DFT (PBEsol) run on TiMoW4PtAl (Pm) finished: E_f = -0.16 eV atom⁻¹
r2SCAN meta-GGA run on ordered Hf0.75Ti0.25As (No. 156) finished: E_f = -1.14 eV atom⁻¹
MACE-MPA-0+D3(BJ) (machine-learned potential) run on Sn3Se2S4 (No. 8) finished: E_f = -0.50 eV atom⁻¹
DFT-LDA run on Mn3V2PtC2 (No. 8) (remark: doubtful: it includes the strain energy of another functional's geometry) finished: E_f = -0.18 eV atom⁻¹
rVV10 run on GaGeSe (No. 166) finished: E_f = -0.36 eV atom⁻¹
r²SCAN+D3(BJ) run on HfZrS2Te2 (No. 10) finished: E_f = -1.43 eV atom⁻¹
r²SCAN-L run on AsSb4P (No. 8) (remark: doubtful: it includes the strain energy of another functional's geometry) finished: E_f = 0.05 eV atom⁻¹
HSE06 hybrid DFT run on ordered HfTe0.5Se3.5 (No. 6) finished: E_f = -0.81 eV atom⁻¹
PET-OMat-S+D3(BJ) (machine-learned potential) run on CdHg6SeTe4S2 (Cm) finished: E_f = -0.17 eV atom⁻¹
DFT-LDA run on Os3Pd4 (No. 12) (remark: doubtful: it includes the strain energy of another functional's geometry) finished: E_f = 0.18 eV atom⁻¹
DFT-LDA run on Ge4SeSTe2, sheet (remark: doubtful: it includes the strain energy of another functional's geometry) finished: E_f = -0.04 eV atom⁻¹
PET-OMat-S (machine-learned potential) run on VSe2 (R3m), sheet, 1 layer (remark: doubtful: it includes the strain energy of another functional's geometry) finished: E_f = -0.71 eV atom⁻¹
HSE06 hybrid DFT run on Ru2SbAsS2 (No. 4) finished: E_f = -0.64 eV atom⁻¹
OFR2 run on ZrSnTe4 (No. 74) (remark: doubtful: it includes the strain energy of another functional's geometry) finished: E_f = -0.51 eV atom⁻¹
DFT (PBEsol) run on Hf4Nb3WC6 (P1) finished: E_f = -0.79 eV atom⁻¹
BLYP run on MnFe7Pt3Ni3 (No. 99) (remark: doubtful: it includes the strain energy of another functional's geometry) finished: E_f = 0.01 eV atom⁻¹
r2SCAN meta-GGA run on V2Co5Ni (No. 139) (remark: doubtful) finished: E_f = -0.09 eV atom⁻¹
DFT-LDA run on CaS2C2O6F6 (R-3) (remark: doubtful: it relaxed to a cell whose proportions differ from the given one's by over 8%) finished: E_f = -2.01 eV atom⁻¹
r2SCAN meta-GGA run on Mg2Zn3SSe4 (No. 8) finished: E_f = -1.12 eV atom⁻¹
r²SCAN+SOC run on CaYAuGe (No. 216) finished: E_f = -0.84 eV atom⁻¹
HSE06+D3(BJ) run on In2Al2SSe3 (Pm) finished: E_f = -0.75 eV atom⁻¹
HSE06 hybrid DFT run on Mg2AgGaSe3S (No. 8) finished: E_f = -1.02 eV atom⁻¹
DFT (PBEsol) run on Zn4Se5O3 (No. 215) finished: E_f = 0.10 eV atom⁻¹
DFT-LDA run on Bi2In2Te3S3 (No. 6) finished: E_f = -0.35 eV atom⁻¹